DFT results

| crystal | space group | case | method | remark | result |
|---|---|---|---|---|---|
| CdAs2 | I4122 | -1.5% biaxial strain in the (110) plane | optPBE-vdW | without LO-TO splitting | highest zone-center phonon frequency 239 cm-1 |
| GaAl₃P₃Sb | Cm | under an applied pressure of 1 GPa | r2SCAN | without LO-TO splitting | highest zone-center phonon frequency 431 cm-1 |
| Sr₂AuAl₇ | P4̄m2 | - | HSE06 | - | density of states within about 0.2 eV of the Fermi level 0.190 states/eV per atom |
| TiIrPtAu | Pmmm | - | LDA | - | volume 14.8 Å³/atom |
| Ge₃SeTe₂ | P3m1 | ε_biax = +2.4% in the (0001) plane | PBEsol | without LO-TO splitting | highest zone-center phonon frequency 173 cm-1 |
| Ti₂Mo₂GeSi | P4mm | - | HSE06 | - | density of states within about 0.2 eV of the Fermi level 0.469 states/eV per atom |
| YInCu2O4 | P2/m | - | PBEsol | - | highest zone-centre vibration of the computed cell 666.4 cm⁻¹; energy of mixing from YCuO2 and InCuO2 in the R-3m structure 27.86 meV/atom |
| MoGeO₂ | R3̄m | [112̄0] axis strained uniaxially by -3% | HSE12s | - | lowest optical phonon at the zone centre (negative if imaginary) 84.11 cm⁻¹ |
| KCd2InTe4 | I-42m | - | MACE-MPA-0 (machine-learned potential) | - | shear modulus (Hill average) 5.38 GPa; Young's modulus (Hill average) 14.94 GPa; elastic constant C11 39.92 GPa; elastic constant C12 23.10 GPa; elastic constant C13 22.30 GPa; elastic constant C33 19.72 GPa |
| Sr₂BiSb₂ | Immm | - | PBEsol | - | lowest optical phonon at the zone centre (negative if imaginary) 53.17 cm⁻¹ |
| Cd₂YSbO₆ | R3 | - | MACE-MPA-0 (machine-learned potential) | without LO-TO splitting | highest zone-center phonon frequency 669 cm-1 |
| post-perovskite MgGeO3 | Cmcm | +2% biaxial strain in the (010) plane, other dimensions held | r2SCAN | - | energy relative to the unstrained cell 11.25 meV/atom; mean in-plane stress, positive in tension 9.430 GPa |
| ordered Ag₂Te₀.₅Se₂.₅ | I4/m | - | r2SCAN | - | density of states within about 0.2 eV of the Fermi level 0.485 states/eV per atom; shear modulus (Hill average) 23.20 GPa; Young's modulus (Hill average) 62.58 GPa; elastic constant C11 102.1 GPa; elastic constant C12 47.30 GPa; elastic constant C13 47.11 GPa |
| CaYB4 | P6/mmm | - | HSEsol+SOC | without LO-TO splitting | highest zone-center phonon frequency 661 cm-1 |
| BaLu₂ZnSe₅ | I4/mcm | - | PET-MAD-S 1.6 (machine-learned potential) | - | bulk modulus 64 GPa |
| CoCuSn₂ | P3̄m1 | - | PET-OMat-S (machine-learned potential) | - | elastic constant C44 51.63 GPa; Poisson's ratio (Hill average) 0.336; longitudinal speed of sound in a polycrystal 4.158 km/s; transverse speed of sound in a polycrystal 2.065 km/s; elastic Debye temperature 262.8 K |
| BaIrPdO6 | P312 | - | MACE-MPA-0 (machine-learned potential) | - | lowest optical phonon at the zone centre (negative if imaginary) 82.06 cm⁻¹ |
| ordered Sn₀.₁₂₅Ge₀.₁₂₅Si₀.₇₅ | Pmm2 | - | MS2 | - | calculated band gap 0.66 eV |
| CaLuZn₄ | F4̄3m | - | HSE06 | - | density of states within about 0.2 eV of the Fermi level 0.327 states/eV per atom |
| Ca₃AlAsO₃ | P6₃/mmc | - | r2SCAN | - | formation energy -2.47 eV/atom |
| ordered Hf₀.₇₅Zr₀.₂₅O₂ | P4̄3m | - | r2SCAN | - | formation energy -3.73 eV/atom |
| ZnIn₂SnSb₄ | I4̄2m | - | HSE06 | - | calculated band gap 0.33 eV |
| BeCu₂BrCl₃ | Cm | ε_biax = -2.4% in the (010) plane | PBEsol | - | calculated smallest direct gap 2.133 eV |
| Ti₂WB₆ | R3̄m | - | RPA@r²SCAN | - | formation energy -0.78 eV/atom |